{"compound": "CH3C_ads on rhodium (111)", "method": "rev-vdW-DF2", "net Bader charge on the adsorbate [e]": -0.18, "work function change on adsorption (one adsorbate per 1.01 nm²) [eV]": -0.44, "highest harmonic wavenumber of the adsorbate [cm-1]": 2983}
{"compound": "gas-phase ion-pair formation e⁻ + GeCl(OEt) → GeCl⁻ + OEt⁺ (rearranged) + e⁻", "method": "r2SCAN-D4//ωB97X-D3(BJ)", "remark": "not checked against measurements", "thermochemical threshold energy at 0 K [eV]": 8.80}
{"compound": "dissociation of MoO(NH)(OH)Cl* into MoO(NH)Cl* and OH* on Mo/N-terminated β-Mo2N(001)", "method": "r2SCAN+rVV10//rev-vdW-DF2", "remark": "this method puts whole depositions too far uphill", "reaction energy (each species adsorbed separately) [eV]": 0.99}
{"compound": "the reaction Al(C2H5)3* + ScBr3* → Al(C2H5)3Br* + ScBr2* on Al/Sc-terminated Al3Sc(111)", "method": "RPBE//rev-vdW-DF2", "remark": "the saddle is only one stage's, and another may be higher; DFT didn't follow the whole path", "activation barrier from the separately adsorbed reactants [eV]": 1.41}
{"compound": "amorphous In-Ga-Zn oxide (In:Ga:Zn = 5:1:3)", "system": "O atom (bonded to 3 In and 1 Zn; 3.51 Å from the defect) at interstitial H (charge -1; as a hydroxyl; nearest metals Zn at 2.4 Å, Zn at 2.5 Å, In at 2.5 Å, In at 2.9 Å and In at 3.3 Å)", "method": "LAK on r2SCAN geometries", "remark": "such values missed their lab check; a learned potential made the glass; it may ionize in a larger cell; metals trap two of the electrons, and in HSE06 such forms are almost never as stable as charge +1; includes a lasting rearrangement of the glass", "quadrupole coupling C_Q of ¹⁷O [MHz]": 1.71}
{"compound": "aqueous cleavage of the Hf-O bond of Hf(OH)3-OAl(OH)2(H2O) (a cluster model of doped or mixed HfO2) by HF2⁻", "system": "3 additional explicit water molecules, 1 M etchant, alternative to the lowest pathway found, incoming group binds to the metal first", "method": "PBE0-D3(BJ)/SMD//B3LYP-D4", "remark": "this method missed its lab check; the metal has fewer neighbors than in many solids, so may react far more easily than its film; the metal may hold too few waters; ωB97M-V's barriers on metals are below measured ones; forms with a further bridge, which can be much lower, were left out", "Gibbs energy barrier at 25 °C (largest rise from the reactants or any minimum reached first) [kJ/mol]": 57.5}
{"compound": "zinc-blende gallium arsenide", "system": "(V_As–N_As) defect complex, charge 0, spin 1/2, about C1 symmetry, nucleus: As with 4 Ga at 2.44 to 2.56 Å, 2.56 Å from the atom with the most spin", "method": "PBEsol on HSE06 geometries", "remark": "this charge is never the stable one; the isotropic part lacks core polarization; in a test radical the isotropic part was over 25% off the all-electron value", "isotropic ⁷⁵As hyperfine coupling a [MHz]": 159, "axial ⁷⁵As hyperfine coupling b (A∥ = a + 2b) [MHz]": 21.1}
{"compound": "added hydrogen atom in amorphous Pd80Si20", "system": "in one cell, at the most stable site, with nearby atoms Pd 1.75, Pd 1.90, Pd 2.04, Pd 2.19, Pd 2.23 Å away, without zero-point energy", "method": "PBEsol on rescaled r2SCAN geometries", "remark": "the same calculation in r2SCAN missed its lab check on diffusion barriers; a learned potential made the glass", "solution energy at the most stable site (per atom, from H2 gas) [eV]": -0.31}